Simulation summary

Calculations on Ba4Cu7Sc2AlO6 (I4/mmm) with DFT-r2SCAN yield a density of 6.00 g/cm³, an energy above competing phases of 66 meV/atom, a cohesive energy of 5.01 eV/atom and a states at Fermi level of 0.19 per eV per atom.